Calculated properties

With r2SCAN+rVV10, we obtain for polar orthorhombic (Pca21) ZrO2 with Mg on 3.12% of the cation sites and W on 3.12% of the cation sites (stress-free, one quasi-random Zr30MgWO64 cell, uniform polarization reversal through the tetragonal structure) a mean travel of the anions relative to the cations of 0.564 Å and an effective charge of an anion over its travel of -1.98 e.
With r2SCAN+rVV10, we obtain for Gd-doped polar orthorhombic HfO2 (Pca2₁) with Gd on 6.25% of cation sites and charge-compensating vacancies on 1.56% of O sites ((111) film at -3% biaxial strain, one quasi-random Hf30Gd2O63 cell, uniform polarization reversal through the tetragonal structure) a mean travel of the anions relative to the cations of 0.553 Å and an effective charge of an anion over its travel of -1.96 e.
Calculations on Sc-doped polar orthorhombic HfO2 (Pca2₁) with Sc on 6.25% of cation sites and charge-compensating vacancies on 1.56% of O sites ((001) film at -1% biaxial strain, one quasi-random Hf30Sc2O63 cell, uniform polarization reversal through the tetragonal structure) with r2SCAN+rVV10 yield a mean travel of the anions relative to the cations of 0.556 Å and an effective charge of an anion over its travel of -1.98 e.
With r2SCAN+rVV10, we obtain for polar orthorhombic (Pca21) ZrO2 with Se on 6.25% of the anion sites (stress-free, Zr32O60Se4 cell, uniform polarization reversal with oxygen crossing the cation planes, through Pbcm) a mean travel of the anions relative to the cations of 0.608 Å and an effective charge of an anion over its travel of -2.03 e.
Calculations on polar orthorhombic (Pca21) HfO2 with Sc on 12.5% of the cation sites and compensating vacancies on 3.12% of the O sites ((001) film at 0% biaxial strain, one quasi-random Hf28Sc4O62 cell, uniform polarization reversal through the tetragonal structure) with r2SCAN+rVV10 (remark: the tetragonal structure is distorted) yield a mean travel of the anions relative to the cations of 0.469 Å and an effective charge of an anion over its travel of -1.95 e.
With r2SCAN+rVV10, we obtain for Tb-doped polar orthorhombic HfO2 (Pca2₁) with Tb on 12.5% of cation sites and charge-compensating vacancies on 3.12% of O sites (stress-free, one quasi-random Hf28Tb4O62 cell, uniform polarization reversal with the polar and spacer layers swapping roles) a mean travel of the anions relative to the cations of 0.481 Å and an effective charge of an anion over its travel of -1.96 e.
Calculations on La-doped wurtzite ZnO with La on 4.17% of cation sites and charge-compensating vacancies on 2.08% of cation sites (stress-free, one quasi-random Zn45La2O48 cell, uniform polarization reversal through the layered hexagonal structure) with r2SCAN+rVV10 yield a mean travel of the anions relative to the cations of 1.260 Å and an effective charge of an anion over its travel of -2.00 e.
With r2SCAN+rVV10, we obtain for polar orthorhombic (Pca21) Hf0.25Zr0.75O2 with Si on 6.25% of the cation sites (stress-free, one quasi-random Zr23Hf7Si2O64 cell, uniform polarization reversal with oxygen crossing the cation planes, through Pbcm) (remark: a more distorted form of the stress-free polar phase is lower) a mean travel of the anions relative to the cations of 0.845 Å and an effective charge of an anion over its travel of -2.03 e.
Calculations on o-ZrO2 (Pca2₁, polar) with 1.56% of O sites vacant and uncompensated ((111) film at 0% biaxial strain, Zr32O63 cell, uniform polarization reversal with oxygen crossing the cation planes, through Pbcm) with r2SCAN+rVV10 yield a mean travel of the anions relative to the cations of 0.693 Å and an effective charge of an anion over its travel of -2.02 e.